Computed values

HfSnS2Te2 [P-3m1] | optB88-vdW (remark: doubtful) | mean density of states in a window of roughly ±0.4 eV centred on EF 0.243 states/eV per atom
K2Pt [Fm-3m], (311) surface, 11.3 Å film | HISS | ionization potential (IP) 3.44 eV